Simulation summary

compound, symmetry, system, functional, remark, result
the gas-phase dissociation BHEt → BEt + H, -, -, B2GP-PLYP-D3(BJ)//ωB97X-D3(BJ), not checked against measurements, bond dissociation energy at 0 K 3.26 eV
α-Al₂O₃, -, "interstitial Co atom, lowest-energy configuration for each charge state", HSE06, the supercell may bias an open shell's anisotropy; not checked against measurements, "change in defect formation energy at -1.5% volumetric strain under hydrostatic deformation, charge state +2, Fermi level at the VBM 301 meV; change in defect formation energy at +1.5% volumetric strain under hydrostatic deformation, charge state +2, Fermi level at the VBM -291 meV; formation energy at -2% (001) biaxial strain relative to the unstrained crystal, charge state +2, Fermi level at the valence band maximum 465 meV; formation energy at +2% (001) biaxial strain relative to the unstrained crystal, charge state +2, Fermi level at the valence band maximum 15 meV; formation energy change ΔE_form at the VBM for defect charge +2 (uniaxial stress ∥ [100], -1% strain) 78 meV; formation energy change ΔE_form at the VBM for defect charge +2 (uniaxial stress ∥ [100], +1% strain) 4 meV"
amorphous InGaZnO₄, -, "In atom (with a share of the trapped electrons; neighbours O at 2.06, 2.22, 2.28 and 2.31 Å; nearest metal Ga at 2.62 Å; 1.58 Å from the defect) at an O vacancy (charge 0; the missing O was bonded to 2 In and 2 Ga; nearest metals In at 1.6 Å, Ga at 2.0 Å, Ga at 2.4 Å, In at 2.6 Å and Zn at 2.9 Å)", LAK ΔSCF on r2SCAN geometries, not checked against measurements; a learned potential made the glass, ΔBE(In 3d) relative to the In mean in the defect-free film -0.26 eV
bixbyite In₂O₃, -, "complex of a N-for-O substitution and a Ga-for-In substitution, net charge -1, on the indium lattice site with 6 In–O bonds of 2.18 Å", r2SCAN, such values missed their lab check, "initial-state ΔBE(O 1s) vs. defect-free crystal (single atom at r = 2.2 Å from defect center) -0.62 eV; initial-state ΔBE(O 1s) vs. defect-free crystal (single atom at r = 2.3 Å from defect center) -0.63 eV; initial-state O 1s core-level binding-energy shift relative to the perfect crystal, averaged over 2 atoms 2.5 Å from the defect center -0.44 eV; initial-state ΔBE(O 1s) vs. defect-free crystal (single atom at r = 3.1 Å from defect center) -0.40 eV; initial-state O 1s BE shift vs. pristine bulk (one atom at 3.4 Å from the defect center, lower-valued of 2 distinct environments there) -0.56 eV; initial-state chemical shift of the oxygen 1s binding energy, referenced to the perfect lattice, for the atom with the higher value of 2 distinct kinds lying 3.4 Å from the centre of the defect -0.43 eV"
"tetragonal Hf₀.₅Zr₀.₅O₂:Gd,Ta (P42/nmc, 12.5% Gd and 12.5% Ta relative to all cations)", -, "0 GPa, Hf₁₂Zr₁₂Gd₄Ta₄O₆₄ quasirandom supercell, single configuration", r2SCAN+rVV10, not checked against measurements; 4f levels left out, calculated band gap (counting any defect levels) 4.31 eV
Si2ON2, Cmc21, Ir on Si's site, DD-RSH-CAM, "spin-orbit coupling matters here, and is left out; less sure for a partly filled d or f shell; the carriers may be the host's own; a charge may not be stable; the host's gap may be too wide", trap level E_t − E_v (+/2+) 0.61 eV; trap depth E_c − E_t (+/2+) 7.50 eV
the reaction Mo(N(CH3)2)2(NH3)* → Mo(N(CH3)2)(NH3)* + N(CH3)2* on Mo/N-terminated β-Mo2N(001), -, -, RPBE//rev-vdW-DF2, this method puts whole depositions too far uphill, ΔE_r (each adsorbed species calculated separately) 0.65 eV
aniline adsorbed on amorphous Si3N4 with 4.3 NH2 and 4.3 NH per nm², -, "coverage 0.86 per nm², intact", RPA+rSE@PBEsol//r2SCAN+rVV10, "not checked against measurements; one small patch, and a learned potential made the glass; the surface is metastable, as it has a lower form", "adsorption energy, defined as E(adsorbate/surface) − E(surface) − E(free adsorbate) -0.84 eV"
gas-phase dissociation Mo(NtBu)Br → MoBr + NtBu, -, -, r2SCAN-D4//ωB97X-D3(BJ), not checked against measurements, bond dissociation energy at 0 K 4.52 eV
Ir(cyclo[CH2CH2CHCHCH2CHCHCH]) adsorbed on Al/Ir-terminated IrAl(110), -, -, r2SCAN+rVV10//rev-vdW-DF2, the same calculation in rev-vdW-DF2 missed its lab check, formation energy referenced to solid Ir and gas-phase CH₄ and H₂ 8.32 eV
an O vacancy with added 2 F near the interface of HfO2 on Si(001), -, "0.3 Å into the amorphous HfO2 from interface 1, the upper (001) face of Si against HfO2", HISS, one site in one model; the defect moves or rebonds away from this site; a nearby site is lower; not checked against measurements, "ΔE_pass (molecular F₂ reference, E_F at Si midgap, negative if exothermic) -8.68 eV; passivation reaction energy (negative if exothermic) from 2 HF, releasing H2 (Fermi level at mid-gap of Si) -2.60 eV"
"polar orthorhombic (Pca21) HfO2 with Y on 6.25% of the cation sites, Si on 3.12% of the cation sites and compensating vacancies on 1.56% of the O sites", -, "stress-free, one quasi-random Hf29Y2SiO63 cell, single domain, axis 1 the long one and 3 along the polarization as counted from fluorite", LDA, not checked against measurements, stress-form piezoelectric constant (e33) -0.83 C/m²; stress-form piezoelectric constant (e31) -0.54 C/m²; stress-form piezoelectric constant (e32) -0.91 C/m²; stress-form piezoelectric constant (e15) 0.13 C/m²; stress-form piezoelectric constant (e24) 0.78 C/m²
"Pca2₁ HfO₂ with 6.25% Y on cation sites, compensated by vacancies on 1.56% of O sites", -, "(111) thin film under -1% biaxial strain, one quasirandom Hf₃₀Y₂O₆₃ supercell", r2SCAN+rVV10, not checked against measurements, "one third of the trace of the static dielectric tensor at fixed strain 20.4; static dielectric constant perpendicular to the film plane at constant strain 20.8; average ion-clamped dielectric constant ε_∞ 4.67; static dielectric constant along the long a axis at fixed strain 18.1; strain-clamped static dielectric constant ε_bb 21.6; κ along the polar axis c (static, fixed strain) 21.4"
MoSi₂, I4/mmm, "C11b, tension ∥ [110], all other σ_ij = 0", r2SCAN, -, transverse strain perpendicular to the loading direction and to [001] at 1% tensile strain -0.1 %; transverse strain perpendicular to the loading direction and to [001] at 2.5% tensile strain -0.2 %; transverse strain perpendicular to the loading direction and to [001] at 5% tensile strain -0.5 %; transverse strain perpendicular to the loading direction and to [001] at 7.5% tensile strain -0.7 %; transverse strain perpendicular to the loading direction and to [001] at 10% tensile strain -0.9 %
CuAl₂, I4/mcm, "freestanding (110) thin film (t = 2.83 nm), 27 atomic layers, Al termination top and bottom, bulk-truncated d_12(Al–Cu) = 0.77 Å", PBEsol on rescaled r2SCAN geometries, this method missed its lab check on elements' work functions, work function 4.38 eV
reaction TaHBr₄* + H* → TaBr₄* + H₂* on Al-terminated Al₃Ta(110), -, -, harmonic transition-state theory on RPBE//rev-vdW-DF2, -, "log10 of the forward reaction rate per site in s⁻¹ at unit coverages and 200 °C 1.1; log10 of the forward reaction rate per site in s⁻¹ at unit coverages and 300 °C 3.3; log10 of the forward reaction rate per site in s⁻¹ at unit coverages and 400 °C 4.8; lg(k_rev/s⁻¹) at 300 °C, site-normalised, unit coverages -1.7"
a-ZrSiO₄, -, "one He atom, closest guest–host pair He···O at 2.18 Å, in one cell's bottleneck, bounded by a ring of 2 Zr, 3 Si and 5 O and centred 1.96 Å from the nearest atom of the glass without the guest", PBE0-D3(BJ) on r2SCAN+rVV10 geometries, the same calculation in r2SCAN+rVV10 missed its lab check on average over such films; a learned potential made the glass, energy barrier for permeation from the gas phase to the highest saddle point on the most favourable path through the glass 0.63 eV; E_a for diffusion (highest transition state on the easiest route through the glass vs. the most stable site) 0.63 eV
an extra Cu atom in densified amorphous SiO2, -, "charge 0, mean over cells", r2SCAN+rVV10 on r2SCAN geometries, not checked against measurements; the glass is a bond-switching model, barrier to diffuse 10 Å from its lowest-energy site 0.97 eV
Ge, Fd-3m, [111] compression with full transverse and shear relaxation, r2SCAN, -, E_strain at 0.8% compressive strain 0.7 meV per atom; E_strain at 2% compressive strain 4.3 meV per atom; E_strain at 4% compressive strain 17.9 meV per atom; E_strain at 6% compressive strain 41.0 meV per atom; E_strain at 8% compressive strain 73.4 meV per atom; E_strain at 10% compressive strain 115.2 meV per atom
otherwise clean Si(001)-2×1 at ε∥ = −3.0%, -, "reaction Cl* + H* → HCl(g) (recombinative desorption) at the two atoms of one dimer (Si-Cl and Si-H), 2.22 nm² supercell", r2SCAN+rVV10, not checked against measurements, reaction energy including product desorption 2.85 eV
Pca2₁ HfO₂ with an uncompensated oxygen-vacancy concentration of 6.25% of the O sublattice, -, fully relaxed Hf₃₂O₆₀ supercell, PBEsol, not checked against measurements, lattice constant a 5.231 Å; b 5.010 Å; unit-cell parameter c 4.999 Å
D0c Pt₃Al, -, cell and coordinates from the r²SCAN meta-GGA, HSE06, the lattice has imaginary phonons at 295 K in one or more functionals, ρ₀λ product along a (constant mean free path approximation) 11.9 ×10⁻¹⁶ Ω m²; c-axis ρ₀λ figure of merit in the constant-mean-free-path approximation 15.2 ×10⁻¹⁶ Ω m²; ratio λ/⟨σ⟩ of mean free path to direction-averaged conductivity (constant λ) 12.8 ×10⁻¹⁶ Ω m²
Au self-diffusion along the Σ7 (321)[-111] symmetric tilt grain boundary in fcc Au, -, -, PBEsol, the same calculation in r2SCAN missed its lab check; may depend on the cell's width, Au self-interstitial E_m ∥ [1-45] 0.55 eV
(100)-oriented tetragonal Hf₀.₅Zr₀.₅O₂ film (P42/nmc) sandwiched between short-circuited titanium-terminated TiN(111) electrodes, -, "8 cation planes thick, ordered alloy, clamped to the polar phase's lattice, pseudocubic indices, fourfold axis in the plane along the polar phase's long axis, rock-salt TiN strained to fit the film, abrupt single-domain model", TASK on r2SCAN+rVV10 geometries, the same calculation in HSE06 missed its lab check, "Schottky barrier for electrons, averaged over the two electrodes 0.75 eV; Φ_Bp (mean of top and bottom interfaces) 4.82 eV"